Simulation summary

Calculations on Rb2ZnCl2Br2 [I4/mmm] with HSE06 yield a formation enthalpy of -1.6 eV per atom.
Calculations on HfRuNiSi2 [I-4m2] with PBEsol yield a formation enthalpy of -0.8 eV per atom.
Calculations on Rb2AcYSe4 [P2/m] with AM05+SOC (remark: doubtful: it includes the strain energy of another functional's geometry) yield a formation enthalpy of -1.7 eV per atom.
With optB88-vdW, we obtain for CdAu2F8 [C2/m] a formation enthalpy of -1.5 eV per atom.
With LDA, we obtain for aluminum antimonate (AlSbO4) [P21/c] (remark: doubtful: it includes the strain energy of another functional's geometry) a formation enthalpy of -2.5 eV per atom.
Calculations on YCuInAl4 [P4/mmm] with HSE06 (remark: doubtful: it includes the strain energy of another functional's geometry) yield a formation enthalpy of -0.3 eV per atom.
With PET-MAD-S 1.6 (machine-learned potential), we obtain for AgCuZnGeTe4 [I-4] a formation enthalpy of -0.2 eV per atom.
Calculations on Y2RuP [Amm2] with PET-OMAD-S (machine-learned potential) yield a formation enthalpy of -0.9 eV per atom.
With SG4, we obtain for PbSn3Te3Se [Amm2] a formation enthalpy of -0.3 eV per atom.
With optB88-vdW, we obtain for La2PdCuGe2 [P-6m2] (remark: doubtful: it includes the strain energy of another functional's geometry) a formation enthalpy of -0.8 eV per atom.
With PBEsol, we obtain for Li2Si [R-3m] a formation enthalpy of -0.2 eV per atom.
Calculations on Sr2Ga2O5 [C2/m] with r²SCAN yield a formation enthalpy of -2.5 eV per atom.
Calculations on MgCd3HgSeTe4 [Cm] with r²SCAN yield a formation enthalpy of -0.6 eV per atom.
With LDA, we obtain for Ge4S2SeTe [Cm] a formation enthalpy of -0.2 eV per atom.
With r2SCAN+D3(BJ), we obtain for CaLi2S2 [P-3m1] a formation enthalpy of -2.0 eV per atom.
Calculations on MnAlSi [I4mm] with HSE06 yield a formation enthalpy of 0.1 eV per atom.
With PET-OMat-S (machine-learned potential), we obtain for Ag2Zn2In2TeSe5 [P1] a formation enthalpy of -0.5 eV per atom.
With LDA, we obtain for Be3Zn3SeTe5 [P3m1] (remark: doubtful: it includes the strain energy of another functional's geometry) a formation enthalpy of -0.4 eV per atom.
With PBEsol+D3(BJ), we obtain for Cd5S4Se [R3m] (remark: doubtful: it includes the strain energy of another functional's geometry) a formation enthalpy of -0.6 eV per atom.
Calculations on Cs2PdH6 [Fm-3m] with LDA yield a formation enthalpy of -0.4 eV per atom.
Calculations on TaTiSi2P2 [P4mm] with PET-OMAD-S (machine-learned potential) yield a formation enthalpy of -0.8 eV per atom.
With MS-B86bl, we obtain for Rb3WS4 [I-43m] a formation enthalpy of -0.9 eV per atom.
With r²SCAN, we obtain for WNi3MgZn [I4/mmm] a formation enthalpy of -0.1 eV per atom.
Calculations on CaSn4 [I4/mmm] with r²SCAN yield a formation enthalpy of -0.1 eV per atom.